Q: What does GGA-PBEsol give for CrV2CN2 (I4/mmm) (remark: not the ground state)?
A: The total magnetic moment per atom is 0.2 μ_B/atom.

Task: estimate the PET-OMAD-S (machine-learned potential) result for L12 LaPd3 (Pm-3m).
Answer: polycrystalline longitudinal sound velocity 5.987 km s⁻¹, polycrystalline shear wave velocity 3.254 km s⁻¹ and Debye temperature Θ_D from the average sound velocity 415.5 K

Task: estimate the BEEF-vdW result for Zr4Ir4FeCoNi2Al4 (I-42m) (+4.5% biaxial strain in the (001) plane) (remark: doubtful).
Answer: largest atomic spin magnetic moment 0.991 μB

Q: What does PET-OMat-S (machine-learned potential) give for Bi2SbTe4 (Imma)?
A: The formation energy from the elements is -0.1 eV per atom.

Q: What does DFT-LDA give for W5Mo7 (P2/m) (+2% biaxial strain in the (001) plane)?
A: The R at 589 nm is 60.56 %, the refractive index n (λ = 193 nm) is 0.816 and the extinction coefficient k at 193 nm is 3.079.

Q: What does HSE give for Co3Ni3Cu (Cm)?
A: The total magnetic moment per atom is 1.2 μ_B/atom.

Q: What does GGA-PBEsol give for Pb2Cd3S4Se (R3m)?
A: The electron band mass is 0.65 mₑ.

Q: What does HSE give for Ti8NiHg3 (P4/mmm) (on the lattice of Ti8NiZn3)?
A: The calculated bandgap is 0.0 eV.

Task: estimate the GGA-PBEsol result for Zn2SbFe3O8 (R-3m).
Answer: polycrystalline shear wave velocity 3.090 km s⁻¹ and Debye temperature Θ_D from the average sound velocity 463.4 K

Q: What does GGA-PBEsol give for double perovskite Ba2CdWO6 (at 12 GPa)?
A: The a-axis lattice constant is 8.131 Å, the calculated density is 8.241 g cm⁻³, the mean NN distance is 2.120 Å, the smallest first-neighbour distance of tungsten is 1.897 Å, the maximum first-shell bond length around tungsten is 1.897 Å and the dilatation ΔV/V is -7.131 %.

Task: estimate the GFN1-xTB (tight binding) result for ordered Ga0.5Al0.5P (P3m1) (+1% biaxial strain in the (0001) plane).
Answer: E_strain 2.114 meV atom⁻¹ and mean in-plane stress σ_∥ (positive = tensile) 1.516 GPa

Task: estimate the r²SCAN result for NbNO5 (P4/nmm).
Answer: m_h* (harmonic average over directions) 2.114 mₑ, modulus of rigidity (Hill average) 77.17 GPa, E_VRH 196.9 GPa, C11 398.3 GPa and C12 93.71 GPa